{"formula": "As dangling bond with one As, one Ga and one In back-bond near the Al₂O₃/As-terminated In₀.₅Ga₀.₅As(001) interface", "case": "1.4 Å into the In0.5Ga0.5As from interface 2, the lower As-terminated (001) face of In0.5Ga0.5As against Al2O3, total charge 0, reaction: As-H + HF → As-F + H2", "xc": "r2SCAN+rVV10", "remark": "one path at one site in one model; not checked against measurements", "total-energy change from separated reactants to separated products [eV]": 0.15}